DFT (r2SCAN) run on tetragonal thorium oxysulfide (ThOS) (space group P4/nmm, tetragonal) finished: gravimetric heat capacity at constant volume (298 K) = 0.233 J/g·K
r2SCAN+U run on triclinic SnV3O8 (space group P1, triclinic) finished: gravimetric heat capacity at constant volume (298 K) = 0.546 J/g·K
r2SCAN+rVV10 run on tetragonal BaAu2S2 (space group I4_1/amd, tetragonal) finished: gravimetric heat capacity at constant volume (298 K) = 0.196 J/g·K
DFT (r2SCAN) run on cubic Ga8SbAs7 (space group F-43m, cubic) finished: gravimetric heat capacity at constant volume (298 K) = 0.309 J/g·K
DFT (r2SCAN) run on ScAlTeO6 (space group P-31c) finished: gravimetric heat capacity at constant volume (298 K) = 0.525 J/g·K
DFT (r2SCAN) run on zavaritskite (bismuth oxyfluoride) (space group P4/nmm, tetragonal) finished: gravimetric heat capacity at constant volume (298 K) = 0.275 J/g·K
r2SCAN+rVV10 run on K8SnSb4 (space group Fd-3m) finished: gravimetric heat capacity at constant volume (298 K) = 0.346 J/g·K
r2SCAN+rVV10 run on monoclinic Rb3KTl2Cl6 (space group C2/m, monoclinic) finished: gravimetric heat capacity at constant volume (298 K) = 0.320 J/g·K
DFT (r2SCAN) run on trigonal Sc2SeO6 (space group P321, trigonal) finished: gravimetric heat capacity at constant volume (298 K) = 0.605 J/g·K
DFT (r2SCAN) run on monoclinic LiLa(CO3)2 (space group C2/c, monoclinic) finished: gravimetric heat capacity at constant volume (298 K) = 0.580 J/g·K
r2SCAN+U+rVV10 run on monoclinic nickel formate dihydrate (C2H6NiO6) (space group P2_1/c, monoclinic) finished: gravimetric heat capacity at constant volume (298 K) = 0.995 J/g·K
r2SCAN+rVV10 run on rhombohedral K4CdBr6 (space group R-3c, rhombohedral) finished: gravimetric heat capacity at constant volume (298 K) = 0.360 J/g·K
DFT (r2SCAN) run on Ba3Y2Cu2PtO10 (space group C2/m) finished: gravimetric heat capacity at constant volume (298 K) = 0.347 J/g·K
DFT (r2SCAN) run on monoclinic RbGaH2AsO4F3 (space group C2/c, monoclinic) finished: gravimetric heat capacity at constant volume (298 K) = 0.585 J/g·K
r2SCAN+rVV10 run on Cu(OH)F (space group P21/c) finished: gravimetric heat capacity at constant volume (298 K) = 0.651 J/g·K
r2SCAN+rVV10 run on orthorhombic BaLa2Se4 (space group Cmcm, orthorhombic) finished: gravimetric heat capacity at constant volume (298 K) = 0.232 J/g·K